HSE06 on r2SCAN geometries gives the coherent (111) twin boundary in SiC (F-43m) (rotation twin, 2% biaxial tensile strain in the plane, repeat distance 35 Å) (remark: not checked against measurements) a theoretical Eg without the fault of 2.111 eV.
HSE06 on r2SCAN geometries predicts that the coherent (111) twin boundary in C (Fd-3m) (in-plane biaxial strain of +2% (positive = tensile), periodic array with 35 Å spacing) (remark: not checked against measurements) has a theoretical Eg without the fault of 5.177 eV.
HSE06 on r2SCAN geometries predicts that the coherent (111) twin boundary in BN (F-43m) (rotational twin, 3% out-of-plane tensile strain, constant-stress energetics (work against the stress included), periodic array with 34 Å spacing) (remark: not checked against measurements) has a theoretical Eg without the fault of 5.712 eV.
TASK on r2SCAN geometries gives the (111) extrinsic stacking fault in BP (F-43m) (with a periodicity of 50 Å) (remark: not checked against measurements) a theoretical Eg without the fault of 1.479 eV.
TASK on r2SCAN geometries predicts that the (110) antiphase domain boundary with a lateral shift in ZnSe (F-43m) (sheared in-plane away from the ideal structure, repeat length 30 Å) (remark: not checked against measurements) has a theoretical Eg without the fault of 2.937 eV.
TASK on r2SCAN geometries gives the coherent twin boundary on (111) in Si (Fd-3m) (under 3% tensile strain along the plane's normal, counting the work against that constant stress, repeated every 36 Å) (remark: not checked against measurements) a theoretical Eg without the fault of 0.961 eV.
HSE06 on r2SCAN geometries gives the coherent (111) twin boundary in CdTe (F-43m) (rotation-type twin, boundary-to-boundary separation 34 Å) (remark: not checked against measurements) a theoretical Eg without the fault of 1.512 eV.
TASK on r2SCAN geometries gives the (110) antiphase boundary in ZnTe (F-43m) (one fault every 30 Å, translated parallel to the plane from the ideal position, stretched 2% along both in-plane axes) (remark: not checked against measurements) a theoretical Eg without the fault of 2.381 eV.
TASK on r2SCAN geometries gives the intrinsic stacking fault on (111) in GaN (F-43m) (repeated every 44 Å) (remark: not checked against measurements) a theoretical Eg without the fault of 2.884 eV.
r²SCAN predicts that the intrinsic SF on (111) in InP (F-43m) (normal strain of +3% across the plane (positive = tensile), σ⊥ held at the resulting value and its work included, one per 49 Å in a periodic cell) (remark: not checked against measurements) has a theoretical Eg without the fault of 0.775 eV.
TASK on r2SCAN geometries predicts that the coherent (111) twin boundary in AlAs (F-43m) (rotation-type twin, boundary-to-boundary separation 36 Å) (remark: not checked against measurements) has a theoretical Eg without the fault of 2.463 eV.
TASK on r2SCAN geometries predicts that the I2 stacking fault on (0001) in InN (P63mc) (under 2% compressive biaxial strain in the plane, repeated every 52 Å) (remark: not checked against measurements) has a theoretical Eg without the fault of 0.563 eV.